Calculated properties

individual Cu ad-atom on Cu(100) whose topmost layer has one in four atoms replaced by Sn by transition-state theory on r2SCAN+rVV10 (remark: not checked against measurements; the adatom is partly embedded, or the surface buckles under it; the added element's arrangement is assumed; the prefactor is assumed, and may be tenfold off) -> exchange rate per path with a surface atom at 25 °C 3.2e+06 s⁻¹, exchange rate per path with a surface atom at 100 °C 5.8e+07 s⁻¹, exchange rate per path with a surface atom at 250 °C 1.6e+09 s⁻¹, exchange rate per path with a surface atom at 400 °C 1e+10 s⁻¹